First-principles data

We ran DFT-HSE06 on a (100)-oriented surface of LaPdGeP (P4/nmm) (12.5 Å thick) (remark: doubtful: it includes the strain energy of another functional's geometry) and found that its surface energy γ is 1.16 J/m^2.
When a (11-20)-oriented surface of TaCoNiSi3 (R3m) (3.9 Å thick) is calculated with DFT (LDA) (remark: doubtful: it includes the strain energy of another functional's geometry), the surface energy γ is 2.39 J/m^2.
We ran PET-MAD-S 1.6 (machine-learned potential) on a (101)-oriented surface of Y5Sc4Rh4 (I4/m) (3.9 Å thick) and found that its surface energy γ is 1.15 J/m^2.
We ran BLYP on a (110)-oriented surface of Mg5La4Y (P4/mmm) (11.0 Å thick) (remark: doubtful: it includes the strain energy of another functional's geometry) and found that its surface energy γ is 0.70 J/m^2.
We ran SevenNet-0 (machine-learned potential) on a (100)-oriented surface of Na2AgPO4 (I-42m) (4.8 Å thick) and found that its surface energy γ is 0.36 J/m^2.
When the (100) surface of Sr2CeO4 (Pbam) (6.1 Å film) is calculated with DFT-r2SCAN, the surface energy γ is 1.24 J/m^2.
We ran DFT-HSE06 on the (11-20) surface of Ir7Rh2 (P-31m) (4.7 Å film) (remark: doubtful: it includes the strain energy of another functional's geometry) and found that its surface energy γ is 3.11 J/m^2.
We ran DFT-PBEsol on a (101)-oriented surface of NbPt3Al2 (P4/mmm) (13.7 Å thick) and found that its surface energy γ is 2.15 J/m^2.
We ran r2SCAN+rVV10 on the (11-20) surface of CsCoF3 (P63/mmc) (6.2 Å film) and found that its surface energy γ is 0.30 J/m^2.
When a (100)-oriented surface of HfTi2SiO8 (Cmm2) (9.6 Å thick) is calculated with DFT (LDA) (remark: doubtful: it includes the strain energy of another functional's geometry), the surface energy γ is 1.15 J/m^2.
When a (11-20)-oriented surface of Nb3V4Sn2 (P-3m1) (4.5 Å thick) is calculated with DFT-r2SCAN, the surface energy γ is 1.89 J/m^2.
We ran DFT-PBEsol on a (110)-oriented surface of ordered Sn0.5Si1.5GeC (Fmm2) (12.3 Å thick) and found that its surface energy γ is 0.96 J/m^2.
We ran DFT-PBEsol on a (110)-oriented surface of CoPt4Ni (P4/mmm) (3.8 Å thick) and found that its surface energy γ is 2.46 J/m^2.
When a (0001)-oriented surface of Bi3Se3O (P63/m) (6.0 Å thick) is calculated with GAM (remark: doubtful: it includes the strain energy of another functional's geometry), the surface energy γ is 0.15 J/m^2.
We ran PET-OMat-S (machine-learned potential) on a (001)-oriented surface of VRh (P2/m) (6.5 Å thick) and found that its surface energy γ is 2.21 J/m^2.
When a (10-11)-oriented surface of Ru4Co (R-3m) (9.1 Å thick) is calculated with DFT-r2SCAN (remark: doubtful), the surface energy γ is 2.94 J/m^2.
When a (11-20)-oriented surface of Co4PdNi (P3m1) (3.8 Å thick) is calculated with PET-OMat-S (machine-learned potential), the surface energy γ is 2.20 J/m^2.
We ran DFT-HSE06 on a (110)-oriented surface of MnRuNiAl (F-43m) (4.1 Å thick) (remark: doubtful: it includes the strain energy of another functional's geometry) and found that its surface energy γ is 2.03 J/m^2.
When the (110) surface of FeCo3Ga2 (P4/mmm) (6.0 Å film) is calculated with DFT-HSE06 (remark: doubtful: it includes the strain energy of another functional's geometry), the surface energy γ is 1.41 J/m^2.
We ran vdW-DF2 on the (001) surface of Zr6N2O (Pnnm) (9.7 Å film) (remark: doubtful: it includes the strain energy of another functional's geometry) and found that its surface energy γ is 1.89 J/m^2.
When a (100)-oriented surface of α-V2O5 (7.1 Å thick) is calculated with DFT-r2SCAN, the surface energy γ is 0.52 J/m^2.
We ran SevenNet-l3i5 (machine-learned potential) on the (100) surface of YbMgGe (Pnma) (7.2 Å film) and found that its surface energy γ is 0.69 J/m^2.
When the (100) surface of MgLa2P2 (P4/mbm) (11.5 Å film) is calculated with DFT-PBEsol, the surface energy γ is 1.56 J/m^2.
We ran DFT (LDA) on a (100)-oriented surface of TiCoPtGa (I-4m2) (7.7 Å thick) (remark: doubtful: it includes the strain energy of another functional's geometry) and found that its surface energy γ is 2.66 J/m^2.
When a (10-10)-oriented surface of Ca3ZnAl3Sn2 (P-62m) (18.8 Å thick) is calculated with SCAN+rVV10 (remark: doubtful: it includes the strain energy of another functional's geometry), the surface energy γ is 0.94 J/m^2.
We ran DFT-HSE06 on a (010)-oriented surface of Pt7Cu4 (P-1) (9.2 Å thick) (remark: doubtful: it includes the strain energy of another functional's geometry) and found that its surface energy γ is 1.91 J/m^2.
We ran BEEF-vdW on a (10-10)-oriented surface of TiNi3Zn2 (P-3m1) (10.6 Å thick) (remark: doubtful: it includes the strain energy of another functional's geometry) and found that its surface energy γ is 1.90 J/m^2.
When the (001) surface of Hf3ZnGa3 (C2/m) (12.3 Å film) is calculated with DFT-HSE06 (remark: doubtful: it includes the strain energy of another functional's geometry), the surface energy γ is 2.03 J/m^2.
We ran PBEsol+D3(BJ) on a (110)-oriented surface of Ga2SiS (I-42d) (5.9 Å thick) (remark: doubtful: it includes the strain energy of another functional's geometry) and found that its surface energy γ is 0.98 J/m^2.
We ran PET-OMAD-S (machine-learned potential) on a (110)-oriented surface of ordered YTe0.5Se0.5 (P4mm) (14.5 Å thick) (remark: doubtful) and found that its surface energy γ is 0.34 J/m^2.
We ran rMS-RPBEl on a (110)-oriented surface of Hf4MoPd (P4/mmm) (9.4 Å thick) (remark: doubtful: it includes the strain energy of another functional's geometry) and found that its surface energy γ is 1.79 J/m^2.
We ran DFT (LDA) on a (100)-oriented surface of BaAg2Al2 (I4/mmm) (8.9 Å thick) (remark: doubtful: it includes the strain energy of another functional's geometry) and found that its surface energy γ is 1.01 J/m^2.